{"formula": "Zr impurity at the fcc Cu Σ9[1-10](111)/(-1-15) asymmetric tilt grain boundary", "case": "substituting for Cu 3.2 Å from the boundary plane, one solute atom per 1.00 nm²", "xc": "DFT-r2SCAN", "remark": "this method missed its lab check", "solute binding energy relative to a substitutional site in bulk Cu, negative if bound [eV]": -0.58}
{"formula": "W at the Cu(111)/C-terminated 3C-SiC(-1-1-1) coincidence interface", "case": "substituting for Cu 0.8 Å from the interface plane, one solute atom per 0.72 nm², matched at 13:9 surface cells, rotated by 13.9°, SiC strained by -1.4% and -1.4%", "xc": "DFT-r2SCAN", "remark": "not checked against measurements; an idealized interface, with no sites tried inside the SiC", "solute binding energy relative to a substitutional site in bulk Cu, negative if bound [eV]": -0.40}
{"formula": "Mg at the coincidence-site interface joining Cu(001) to TiN(001)", "case": "substituting for Cu 0.8 Å from the interface plane, one solute atom per 0.83 nm², matched at 13:9 surface cells, rotated by 33.7°, TiN strained by 1.5% and 1.5%", "xc": "DFT-r2SCAN", "remark": "not checked against measurements; an idealized interface, with no sites tried inside the TiN", "solute binding energy relative to a substitutional site in bulk Cu, negative if bound [eV]": -0.44}
{"formula": "Cl-segregated Cu(111)/W(110) coincidence interface", "case": "substituting on the most open Cu site, one solute atom per 1.11 nm², matched at 10:8 surface cells, rotated by 5.3°, W strained by -0.3% and -2.3%", "xc": "DFT-r2SCAN", "remark": "not checked against measurements; an idealized interface, with no sites tried inside the W", "solute binding energy relative to a substitutional site in bulk Cu, negative if bound [eV]": -0.02}